Compound	Method	Remark	Energy of the septet relative to the singlet [kJ/mol]
gaseous [CoBr2]2	ωB97M-V//PBE0-D3(BJ)	spin-contaminated; a ground state's spin is unsure	2.2
gaseous [CoI2]2	ωB97M(2)//PBE0-D3(BJ)	a ground state's spin is unsure	4.8